Relaxed structures from a DFT study of interstitial Ti at the 90° Shockley partial in Si (Fd-3m)

They can include metastable forms and reference structures, such as a clean host or a free molecule. Learned potentials proposed many of the starting structures, and made any amorphous part.

The defect in the dipole's cell (Si576Ti, charge -2, net moment 2.1 μB), relaxed in r2SCAN:
577
Lattice="18.8433 -18.9121 -0.0004 21.0148 18.9121 -0.0003 0 0 15.3992" pbc="T T T"
Si 16.44 -13.007 0.039
Si 23.082 -12.986 0.042
Si 18.656 -12.212 0.036
Si 25.256 -12.146 0.038
Si 11.924 -9.866 0.033
Si 18.625 -9.852 -0.001
Si 14.157 -9.063 -0.002
Si 7.474 -6.647 0.043
Si 9.704 -5.785 0.042
Si 30.696 5.831 0.016
Si 32.937 6.641 0.046
Si 26.251 9.067 -0.001
Si 28.487 9.869 0.025
Si 15.171 12.159 0.033
Si 21.756 12.209 0.023
Si 17.349 12.985 0.014
Si 23.97 13.001 0.035
Si 17.255 15.331 0.047
Si 21.007 -16.152 0.084
Si 16.532 -15.365 0.07
Si 9.699 -3.369 0.062
Si 31.868 -2.908 0.075
Si 5.071 -2.745 0.092
Si 38.003 -0.406 0.106
Si 35.775 0.368 0.112
Si 35.346 2.705 0.071
Si 8.644 2.894 0.125
Si 4.34 3.572 0.091
Si 23.876 15.36 0.069
Si 19.43 16.146 0.06
Si 4.74 -0.39 0.235
Si 2.487 0.402 0.158
Si 32.388 -0.671 0.45
Si 9.095 0.615 0.519
Si 11.362 0.617 1.438
Si 15.751 -0.406 1.704
Si 24.659 0.407 1.734
Si 19.885 -3.555 1.84
Si 13.149 -3.481 1.827
Si 26.457 -3.544 1.849
Si 15.444 -2.75 1.827
Si 22.117 -2.738 1.836
Si 34.379 -0.483 1.787
Si 22.403 -0.388 1.775
Si 28.924 -0.442 1.777
Si 18.008 0.387 1.77
Si 18.29 2.735 1.826
Si 24.957 2.753 1.842
Si 11.777 2.902 1.788
Si 20.521 3.548 1.841
Si 27.247 3.502 1.849
Si 13.993 3.588 1.81
Si 14.052 5.929 1.849
Si 15.257 -9.894 1.926
Si 21.94 -9.842 1.921
Si 28.513 -9.796 1.874
Si 17.492 -9.09 1.917
Si 24.138 -9.025 1.915
Si 30.726 -6.778 1.87
Si 17.537 -6.72 1.88
Si 24.163 -6.677 1.882
Si 13.079 -5.861 1.879
Si 19.769 -5.916 1.875
Si 26.371 -5.892 1.867
Si 28.674 -2.8 1.869
Si 20.632 5.906 1.873
Si 27.322 5.878 1.889
Si 29.576 6.643 1.948
Si 16.261 6.694 1.87
Si 22.861 6.704 1.883
Si 9.682 6.798 1.866
Si 16.281 9.038 1.907
Si 22.898 9.066 1.915
Si 11.894 9.816 1.869
Si 18.477 9.849 1.912
Si 25.127 9.856 1.927
Si 18.441 12.203 1.943
Si 17.694 -16.16 1.986
Si 19.889 -15.354 2.001
Si 19.779 -12.999 1.963
Si 15.257 -12.286 1.957
Si 21.977 -12.197 1.961
Si 10.805 -9.029 1.951
Si 10.824 -6.625 1.954
Si 32.914 -6.005 1.973
Si 6.319 -5.879 1.973
Si 32.879 -3.682 2.024
Si 6.249 -3.508 2.007
Si 35.001 -2.76 1.959
Si 8.47 -2.645 2.022
Si 39.033 0.398 2.04
Si 31.675 2.634 2.001
Si 5.436 2.767 2.027
Si 34.076 3.328 2
Si 7.565 3.66 2.038
Si 34.032 5.767 1.979
Si 7.503 5.992 1.969
Si 29.599 9.041 1.951
Si 25.107 12.225 1.957
Si 20.641 12.995 1.953
Si 20.542 15.349 1.982
Si 22.737 16.148 2.001
Si 1.423 -0.405 2.079
Si 31.147 0.312 2.143
Si 5.803 0.419 2.187
Si 8.085 -0.308 2.379
Si 12.386 -0.309 3.43
Si 14.677 0.396 3.606
Si 27.797 0.373 3.642
Si 12.029 -2.651 3.743
Si 19.083 -0.412 3.701
Si 25.587 -0.395 3.712
Si 21.328 0.406 3.71
Ti 33.345 0.945 3.728
Si 15.003 2.741 3.728
Si 10.775 3.754 3.738
Si 18.616 -9.864 3.845
Si 25.215 -9.824 3.843
Si 14.151 -9.066 3.843
Si 20.831 -9.062 3.839
Si 27.412 -9.049 3.802
Si 14.189 -6.684 3.806
Si 20.861 -6.704 3.805
Si 27.409 -6.729 3.791
Si 29.629 -6.057 3.79
Si 16.438 -5.916 3.798
Si 23.073 -5.894 3.801
Si 29.635 -3.753 3.781
Si 16.545 -3.553 3.757
Si 23.169 -3.541 3.769
Si 18.801 -2.76 3.761
Si 25.384 -2.747 3.761
Si 28.291 2.694 3.817
Si 21.605 2.756 3.763
Si 17.225 3.53 3.754
Si 23.856 3.555 3.772
Si 17.327 5.887 3.791
Si 23.965 5.915 3.806
Si 10.778 6.061 3.779
Si 12.996 6.741 3.778
Si 19.54 6.695 3.801
Si 26.213 6.69 3.82
Si 12.996 9.064 3.796
Si 19.571 9.054 3.833
Si 26.251 9.067 3.849
Si 15.199 9.823 3.839
Si 21.785 9.851 3.844
Si 21.002 -16.157 3.935
Si 16.557 -15.391 3.912
Si 16.426 -13.027 3.882
Si 23.076 -12.994 3.891
Si 18.646 -12.226 3.881
Si 25.249 -12.158 3.887
Si 11.916 -9.866 3.871
Si 7.476 -6.65 3.892
Si 9.706 -5.786 3.89
Si 9.701 -3.37 3.91
Si 5.07 -2.746 3.943
Si 37.949 -0.426 3.95
Si 30.613 3.43 3.941
Si 4.336 3.566 3.941
Si 30.675 5.832 3.905
Si 32.918 6.642 3.889
Si 28.488 9.866 3.877
Si 15.17 12.155 3.886
Si 21.755 12.21 3.875
Si 17.337 13.005 3.869
Si 23.97 13 3.886
Si 17.233 15.363 3.894
Si 23.874 15.359 3.921
Si 19.421 16.134 3.915
Si 31.767 -2.898 3.955
Si 35.698 0.342 4.025
Si 2.48 0.398 4.014
Si 35.341 2.768 3.968
Si 8.647 2.894 3.975
Si 4.737 -0.392 4.089
Si 31.166 -0.664 4.386
Si 9.102 0.615 4.367
Si 11.367 0.618 5.287
Si 28.959 -0.616 5.382
Si 15.753 -0.405 5.555
Si 18.009 0.384 5.621
Si 24.574 0.423 5.646
Si 11.778 2.903 5.638
Si 28.514 -9.796 5.724
Si 30.729 -6.785 5.724
Si 17.543 -6.705 5.729
Si 24.14 -6.7 5.73
Si 13.081 -5.862 5.727
Si 19.772 -5.911 5.727
Si 26.345 -5.932 5.713
Si 19.88 -3.553 5.694
Si 26.393 -3.597 5.69
Si 13.15 -3.482 5.675
Si 28.603 -2.913 5.675
Si 15.447 -2.75 5.677
Si 22.107 -2.74 5.693
Si 22.349 -0.389 5.661
Si 18.29 2.732 5.676
Si 24.928 2.763 5.711
Si 20.521 3.546 5.692
Si 27.208 3.528 5.735
Si 13.993 3.589 5.66
Si 14.053 5.93 5.699
Si 20.632 5.905 5.722
Si 16.261 6.692 5.721
Si 22.86 6.703 5.735
Si 9.684 6.799 5.716
Si 11.899 9.81 5.724
Si 13.063 -13.002 5.829
Si 19.77 -13.006 5.812
Si 15.3 -12.225 5.804
Si 21.97 -12.206 5.809
Si 15.279 -9.854 5.772
Si 21.929 -9.853 5.77
Si 17.509 -9.068 5.765
Si 10.805 -9.03 5.801
Si 24.126 -9.043 5.764
Si 10.825 -6.625 5.803
Si 32.91 -5.978 5.808
Si 6.321 -5.881 5.822
Si 34.986 -2.756 5.837
Si 27.309 5.895 5.758
Si 7.504 5.992 5.818
Si 29.566 6.653 5.822
Si 16.281 9.036 5.758
Si 29.598 9.049 5.81
Si 22.899 9.065 5.765
Si 18.475 9.852 5.76
Si 25.128 9.855 5.778
Si 18.436 12.208 5.79
Si 25.11 12.224 5.806
Si 20.637 12.999 5.803
Si 20.536 15.355 5.842
Si 17.684 -16.162 5.851
Si 19.882 -15.36 5.852
Si 32.854 -3.64 5.87
Si 6.253 -3.509 5.855
Si 8.473 -2.646 5.87
Si 1.393 -0.406 5.922
Si 38.984 0.393 5.895
Si 31.918 2.69 5.856
Si 5.438 2.768 5.875
Si 34.152 3.544 5.856
Si 7.567 3.661 5.886
Si 22.733 16.15 5.851
Si 34.586 -0.418 5.979
Si 5.815 0.421 6.031
Si 8.093 -0.308 6.226
Si 32.271 0.322 6.189
Si 12.388 -0.308 7.282
Si 27.999 0.32 7.368
Si 25.71 -0.397 7.505
Si 14.679 0.395 7.457
Si 27.412 -6.727 7.641
Si 29.633 -6.048 7.639
Si 29.633 -3.742 7.613
Si 16.543 -3.551 7.611
Si 23.176 -3.534 7.621
Si 18.797 -2.76 7.616
Si 25.395 -2.741 7.607
Si 12.031 -2.65 7.592
Si 19.063 -0.41 7.567
Si 21.299 0.412 7.587
Si 15.001 2.742 7.578
Si 28.365 2.667 7.617
Si 21.595 2.759 7.623
Si 17.225 3.526 7.604
Si 23.844 3.563 7.637
Si 10.774 3.753 7.589
Si 17.327 5.882 7.64
Si 10.777 6.059 7.63
Si 12.997 6.736 7.629
Si 19.539 6.693 7.65
Si 16.441 -12.998 7.735
Si 23.077 -12.993 7.739
Si 18.657 -12.211 7.731
Si 25.25 -12.158 7.737
Si 18.623 -9.851 7.696
Si 11.916 -9.845 7.73
Si 25.216 -9.824 7.693
Si 14.157 -9.057 7.695
Si 20.838 -9.055 7.691
Si 27.414 -9.048 7.652
Si 14.19 -6.677 7.658
Si 20.867 -6.697 7.657
Si 7.476 -6.645 7.745
Si 16.441 -5.911 7.65
Si 23.079 -5.89 7.652
Si 9.707 -5.786 7.74
Si 30.7 5.802 7.744
Si 23.961 5.922 7.663
Si 26.206 6.701 7.682
Si 12.997 9.058 7.65
Si 19.572 9.052 7.679
Si 26.249 9.075 7.706
Si 15.195 9.831 7.683
Si 21.786 9.85 7.692
Si 28.488 9.872 7.733
Si 15.162 12.167 7.725
Si 21.757 12.209 7.721
Si 17.336 13 7.72
Si 23.971 13.002 7.733
Si 21.007 -16.155 7.782
Si 16.538 -15.358 7.763
Si 9.702 -3.37 7.76
Si 31.766 -2.878 7.808
Si 5.074 -2.745 7.788
Si 37.911 -0.401 7.825
Si 2.491 0.401 7.84
Si 35.333 2.758 7.779
Si 8.646 2.894 7.825
Si 30.695 3.382 7.772
Si 4.34 3.567 7.79
Si 32.928 6.674 7.751
Si 17.236 15.355 7.759
Si 23.878 15.36 7.766
Si 19.414 16.156 7.768
Si 4.744 -0.39 7.925
Si 35.638 0.404 7.881
Si 31.303 -0.603 8.222
Si 9.101 0.616 8.217
Si 11.366 0.618 9.137
Si 29.05 -0.604 9.205
Si 15.747 -0.405 9.412
Si 26.42 -3.58 9.535
Si 13.149 -3.48 9.528
Si 19.887 -3.548 9.545
Si 28.637 -2.892 9.519
Si 15.445 -2.749 9.53
Si 22.118 -2.734 9.543
Si 22.405 -0.386 9.491
Si 18.002 0.386 9.486
Si 24.66 0.411 9.456
Si 18.285 2.735 9.531
Si 24.962 2.755 9.546
Si 11.777 2.903 9.489
Si 20.513 3.549 9.548
Si 13.992 3.59 9.512
Si 15.283 -9.845 9.624
Si 21.937 -9.845 9.62
Si 28.514 -9.796 9.575
Si 17.514 -9.061 9.617
Si 24.133 -9.035 9.614
Si 30.73 -6.783 9.574
Si 17.548 -6.7 9.581
Si 24.152 -6.691 9.581
Si 13.08 -5.859 9.58
Si 19.778 -5.905 9.578
Si 26.358 -5.919 9.563
Si 27.259 3.496 9.553
Si 14.051 5.931 9.552
Si 20.628 5.907 9.575
Si 27.328 5.874 9.592
Si 16.26 6.691 9.566
Si 22.856 6.708 9.589
Si 9.683 6.798 9.567
Si 16.282 9.034 9.598
Si 22.897 9.068 9.616
Si 11.898 9.812 9.574
Si 18.478 9.846 9.606
Si 25.124 9.861 9.631
Si 18.445 12.2 9.634
Si 20.642 12.998 9.648
Si 17.691 -16.145 9.691
Si 19.888 -15.351 9.697
Si 13.078 -13.015 9.672
Si 19.78 -12.996 9.661
Si 15.307 -12.215 9.656
Si 21.978 -12.199 9.659
Si 10.806 -9.019 9.657
Si 10.824 -6.619 9.657
Si 32.912 -5.981 9.656
Si 6.319 -5.874 9.672
Si 32.853 -3.646 9.718
Si 6.251 -3.504 9.704
Si 34.988 -2.762 9.696
Si 8.473 -2.646 9.72
Si 39.045 0.409 9.714
Si 31.949 2.653 9.717
Si 5.437 2.768 9.726
Si 34.166 3.527 9.696
Si 7.566 3.661 9.738
Si 7.503 5.992 9.669
Si 29.584 6.635 9.66
Si 29.604 9.04 9.655
Si 25.108 12.229 9.657
Si 20.545 15.353 9.679
Si 22.74 16.151 9.694
Si 1.429 -0.4 9.752
Si 34.62 -0.414 9.834
Si 5.81 0.42 9.877
Si 8.089 -0.308 10.074
Si 32.337 0.313 10.068
Si 12.381 -0.309 11.132
Si 28.056 0.325 11.219
Si 14.671 0.397 11.31
Si 12.027 -2.651 11.444
Si 19.094 -0.41 11.413
Si 25.761 -0.386 11.351
Si 21.347 0.406 11.427
Si 14.999 2.741 11.43
Si 10.774 3.755 11.439
Si 18.632 -9.843 11.547
Si 25.219 -9.82 11.544
Si 14.161 -9.053 11.547
Si 20.846 -9.047 11.542
Si 27.417 -9.042 11.503
Si 14.193 -6.674 11.509
Si 20.876 -6.689 11.507
Si 27.419 -6.72 11.492
Si 29.639 -6.04 11.491
Si 16.443 -5.909 11.501
Si 23.09 -5.88 11.502
Si 29.649 -3.733 11.466
Si 16.548 -3.548 11.461
Si 23.194 -3.523 11.469
Si 18.806 -2.757 11.468
Si 25.418 -2.729 11.454
Si 28.388 2.671 11.469
Si 21.609 2.758 11.465
Si 17.22 3.532 11.456
Si 23.861 3.553 11.474
Si 17.324 5.889 11.49
Si 23.966 5.914 11.506
Si 10.777 6.062 11.481
Si 12.995 6.745 11.483
Si 19.537 6.695 11.501
Si 26.214 6.689 11.517
Si 12.994 9.069 11.506
Si 19.571 9.052 11.529
Si 26.252 9.068 11.549
Si 15.201 9.82 11.527
Si 21.785 9.852 11.543
Si 21.002 -16.152 11.632
Si 16.558 -15.345 11.614
Si 16.454 -12.988 11.584
Si 23.078 -12.99 11.592
Si 18.668 -12.201 11.582
Si 25.251 -12.155 11.588
Si 11.922 -9.849 11.578
Si 7.474 -6.645 11.59
Si 9.705 -5.785 11.594
Si 9.7 -3.369 11.613
Si 5.072 -2.743 11.639
Si 38.019 -0.396 11.644
Si 35.8 0.419 11.64
Si 35.367 2.76 11.617
Si 30.723 3.386 11.61
Si 4.336 3.569 11.64
Si 30.711 5.803 11.592
Si 32.941 6.667 11.595
Si 28.487 9.872 11.573
Si 15.178 12.149 11.562
Si 21.757 12.21 11.571
Si 17.351 12.987 11.564
Si 23.97 13.004 11.584
Si 17.262 15.337 11.596
Si 23.877 15.363 11.617
Si 19.436 16.152 11.606
Si 31.79 -2.896 11.669
Si 2.491 0.404 11.693
Si 8.646 2.895 11.675
Si 4.744 -0.388 11.777
Si 31.362 -0.618 12.08
Si 9.096 0.616 12.067
Si 11.361 0.618 12.988
Si 29.121 -0.588 13.068
Si 15.751 -0.405 13.256
Si 22.436 -0.388 13.348
Si 18.006 0.386 13.322
Si 24.71 0.407 13.313
Si 11.777 2.902 13.339
Si 28.516 -9.789 13.427
Si 30.731 -6.754 13.437
Si 17.552 -6.698 13.431
Si 24.161 -6.683 13.432
Si 13.081 -5.861 13.431
Si 19.782 -5.903 13.428
Si 26.369 -5.906 13.415
Si 26.436 -3.566 13.386
Si 13.149 -3.481 13.377
Si 19.897 -3.546 13.396
Si 28.652 -2.864 13.367
Si 15.446 -2.749 13.379
Si 22.132 -2.733 13.394
Si 18.289 2.735 13.377
Si 24.966 2.757 13.392
Si 20.521 3.548 13.391
Si 27.251 3.503 13.39
Si 13.991 3.59 13.361
Si 14.051 5.93 13.4
Si 20.631 5.907 13.422
Si 27.325 5.879 13.436
Si 16.259 6.696 13.42
Si 22.86 6.704 13.433
Si 9.684 6.804 13.418
Si 11.895 9.833 13.432
Si 17.688 -16.15 13.549
Si 13.092 -13.016 13.52
Si 19.779 -12.996 13.515
Si 15.315 -12.212 13.507
Si 21.977 -12.196 13.511
Si 15.287 -9.844 13.476
Si 21.94 -9.842 13.472
Si 17.517 -9.06 13.468
Si 10.809 -9.03 13.507
Si 24.137 -9.028 13.465
Si 10.826 -6.625 13.508
Si 32.936 -6.012 13.494
Si 6.318 -5.878 13.521
Si 32.907 -3.694 13.546
Si 35.025 -2.769 13.52
Si 34.193 3.528 13.544
Si 7.505 5.996 13.519
Si 29.575 6.655 13.49
Si 16.281 9.04 13.454
Si 22.898 9.065 13.464
Si 29.6 9.051 13.497
Si 18.479 9.843 13.458
Si 25.127 9.856 13.476
Si 18.446 12.194 13.487
Si 25.107 12.225 13.505
Si 20.642 12.997 13.499
Si 20.545 15.351 13.531
Si 22.739 16.152 13.547
Si 19.885 -15.351 13.553
Si 6.249 -3.507 13.555
Si 8.47 -2.645 13.571
Si 1.435 -0.398 13.613
Si 34.805 -0.399 13.554
Si 39.055 0.408 13.583
Si 31.983 2.666 13.553
Si 5.437 2.77 13.575
Si 7.566 3.663 13.587
Si 5.805 0.422 13.733
Si 32.582 0.357 13.766
Si 8.086 -0.307 13.927
Si 12.384 -0.308 14.982
Si 28.149 0.335 15.104
Si 25.817 -0.394 15.218
Si 14.675 0.396 15.156
Si 27.44 -6.689 15.345
Si 16.546 -3.551 15.309
Si 29.673 -3.622 15.336
Si 23.203 -3.524 15.322
Si 18.801 -2.758 15.312
Si 25.432 -2.729 15.311
Si 12.028 -2.65 15.293
Si 19.082 -0.409 15.251
Si 21.328 0.408 15.259
Si 15.002 2.741 15.277
Si 28.373 2.691 15.307
Si 21.607 2.757 15.314
Si 17.223 3.53 15.303
Si 23.862 3.554 15.319
Si 10.773 3.753 15.288
Si 17.326 5.887 15.34
Si 10.777 6.059 15.329
Si 12.996 6.739 15.328
Si 12.997 9.061 15.349
Si 25.228 -9.807 15.394
Si 20.841 -9.051 15.392
Si 27.427 -9.019 15.354
Si 14.19 -6.682 15.361
Si 20.875 -6.693 15.357
Si 29.653 -5.957 15.353
Si 16.441 -5.913 15.351
Si 23.09 -5.881 15.353
Si 30.676 3.435 15.396
Si 23.966 5.915 15.354
Si 19.539 6.695 15.351
Si 26.214 6.689 15.366
Si 19.571 9.053 15.382
Si 15.199 9.827 15.386
Si 21.786 9.85 15.392
